Simulation summary

Crystal, Space group, System, Functional, Result
MoReSe4, P-6m2, -, LDA, net magnetization 0.00 μB/atom
ordered Ge0.375Si0.625, "Pmm2, orthorhombic", +2% (001) biaxial strain, PBEsol, atomic volume 21.6 Å3/atom
CsPbSnI5, Fmmm, -, PBE, calculated bandgap 1.74 eV
LuAgV4O12, "P-1, triclinic", -0.5% (001) biaxial strain, MACE-MPA-0 (machine-learned potential), ΔE vs. the undeformed cell 0.237 meV per atom; average in-plane stress (tensile positive) -0.499 GPa